Simulation summary

formula, symmetry, functional, density of states at the Fermi energy [per eV per atom]
Sb3SeTi5, "P6_3/mcm, no. 193", DFT (r2SCAN), 0.79
B2Mn5Ti2V, "P4/mbm, no. 127", DFT (r2SCAN), 0.44
AuCu3, "Pmmn, no. 59", DFT (r2SCAN), 0.29
Ag3AuZn2, "C2/m, no. 12", DFT (r2SCAN), 0.28
Au2Ba3Sr2, "C2/m, no. 12", DFT (r2SCAN), 0.72
Al4NiSc, "Pmma, no. 51", DFT (r2SCAN), 0.57
IrRh4Ta5, "P4/mmm, no. 123", DFT (r2SCAN), 0.70
Ge2La2Zn, "C2/m, no. 12", DFT (r2SCAN), 0.44
As2Rh5Y2, "P4/mmm, no. 123", DFT (r2SCAN), 0.46
Ca4MgSn3, "I4/mcm, no. 140", DFT (r2SCAN), 0.84
YZr2Ir2In3, Amm2, DFT (r2SCAN), 0.55
Au3MoZr4, "P4/mmm, no. 123", DFT (r2SCAN), 0.85